Computed values

| Compound | Space group | System | Theory | net moment change per monovacancy (ΔM_vac) [μB] |
|---|---|---|---|---|
| LaB₃N | I4/mmm | neutral vacant N site (Vac_N) | r2SCAN | 0.00 |
| Ta₂Ni₂Mg₂O₉ | P3̄c1 | neutral vacant O site (Vac_O) | r2SCAN+U | 0.00 |
| NiAlO₅As | P1̄ | neutral vacant Ni site (Vac_Ni) | r2SCAN+U | 2 |
| NiGeO₆H₆ | P2₁ | neutral vacant O site (Vac_O) | r2SCANh | 0.00 |
| Pt₃NiW₂ | Pmmn | neutral vacant Ni site (Vac_Ni) | r2SCAN | 0.00 |
| AlRu₆Ti₃Si₂ | C2/m | neutral vacant Ti site (Vac_Ti) | r2SCAN | 0.00 |
| TiAl₁₃O₇N₉ | Pm | neutral vacant N site (Vac_N) | r2SCAN | 1 |
| Mg₂Ca₄Sb₂S₃ | P3̄m1 | neutral vacant S site (Vac_S) | r2SCAN+rVV10 | 0.00 |